Computed values

Compound  Symmetry  Theory  Cell length a [Å]  c [Å]  Mass per unit volume [g cm⁻³]  Average nearest-neighbor distance ⟨d_NN⟩ [Å]  Shortest interatomic distance d_min [Å]
hexagonal Na6SbBi  P-6m2  DFT (PBEsol)  5.356  9.525  3.289  3.120  3.092